Formula	System	Method	Remark	Result
freestanding (101)-oriented tetragonal HfO₂ (P42/nmc) thin film with a thickness of 5 cation layers	orientation given for a 3.6 × 3.6 × 5.2 Å bulk cell, each surface carrying 6 adsorbed H₂O per 45 Å²	one-shot HSE06 on r2SCAN+rVV10 orbitals and geometries	this method missed its lab check; some molecules are loosely bound and turn easily; sensitive to the arrangement of H; the k-mesh can miss a band edge	ionisation energy (from the bulk band edge, mean of both faces) 6.35 eV
substrate-free Hf₀.₅Zr₀.₅O₂ film 5 cation layers thick, cut parallel to the (1̄11) plane of the monoclinic P21/c crystal	alternating Hf and Zr planes, bare surfaces	r2SCAN+rVV10	not checked against measurements; the k-mesh can miss a band edge	ionisation energy (mean of both faces) 6.83 eV; electron affinity (mean of both faces) 2.85 eV; computed band gap (counting any surface states) 4.0 eV
substrate-free ZrO₂ film 6 cation layers thick, cut parallel to the (001) plane of the monoclinic P21/c crystal	NH groups replacing surface oxygen one for one, 1 per 27 Å² on each face	HSE06 on r2SCAN+rVV10 geometries	this method missed its lab check; sensitive to the arrangement of H; the k-mesh can miss a band edge	ionisation energy (from the bulk band edge, mean of both faces) 7.36 eV